First-principles data

## RaNaAgSiS4 (C2)
DFT (PBEsol) results
onset of strong absorption (10 per μm): 3.110 eV
reflectance at 589 nm: 19.91 %
refractive index at 589 nm: 2.611
extinction coefficient at 589 nm: 0.001
refractive index at 193 nm: 2.333
extinction coefficient at 193 nm: 1.710

## RuPt (P4/mmm), (110) surface, 9.5 Å film
PET-OMat-S (machine-learned potential) results
surface energy: 2.42 J/m2

## SrHfO3 (Ima2)
SevenNet-l3i5 (machine-learned potential) results
volume: 15.3 Å³/atom

## Hf2TiTe6 (R-3), neutral hafnium on the titanium site, 36-atom host supercell
r2SCAN+D3(BJ) results
density of states within about 0.4 eV of the Fermi level: 0.311 states/eV per atom